Within r²SCAN, a neutral W vacancy in Mg2CoWO6 in R3 (40-atom cell) is found to have a net spin moment of the cell of 12 μB and a largest spin moment on one atom of 2.594 μB.
Within GGA-PBEsol, substitutional Pt on the Fe site in tetragonal Ta2VFe in P4/mmm (1 in 8) (remark: doubtful) is found to have a net spin moment of the cell of 1.935 μB.
orthorhombic Co5B2P in Fmmm was studied in r²SCAN, where its net spin moment of the cell equals 23.26 μB and its largest spin moment on one atom equals 1.328 μB.
Substitutional Ni on the Li site in orthorhombic LiCaSb in Pnma (1 in 8) was studied in PBEsol+SOC (remark: doubtful), where its net spin moment of the cell equals 0.209 μB, its largest spin moment on one atom equals 0.100 μB and its largest orbital moment on one atom, in size equals 0.001 μB.
Within GGA-PBEsol, a neutral Cd monovacancy (site 5 of 5) in monoclinic Mg2Cd5STe6 in Cm (28-atom cell) (remark: doubtful) is found to have a net spin moment of the cell of 0.190 μB and a largest spin moment on one atom of 0.042 μB.
Within LDA, substitutional W on the Cr site in cubic CrCo3 in Pm-3m (1 in 8) (remark: doubtful) is found to have a net spin moment of the cell of 0.343 μB.
Substitutional Ti on the Al site (site 2 of 3) in monoclinic In2Ga3Al3P8 in Pm (1 in 6) was studied in r2SCAN+rVV10, where its net spin moment of the cell equals 1 μB and its largest spin moment on one atom equals 0.771 μB.
Within r²SCAN, N substituting for O (3-fold site) in Mg3ZnSi2O8 in R-3m (1 in 16) is found to have a net spin moment of the cell of 1 μB and a largest spin moment on one atom of 0.550 μB.